Simulation summary

revPBE run on WMoS4, sheet, +1.5% biaxial strain in its plane finished: electron affinity = 4.1 eV
DFT-PBE run on Hf2ZrSe6, 2D sheet finished: electron affinity = 5.0 eV
DFT (LDA) run on Hf2ZrS2Se4, sheet, +2.25% uniaxial strain in its plane, at right angles to a shortest lattice vector (remark: doubtful) finished: electron affinity = 5.2 eV
HSE06@PBE run on SnS2, 2D sheet, isotropic in-plane strain of +1.5% finished: electron affinity = 5.0 eV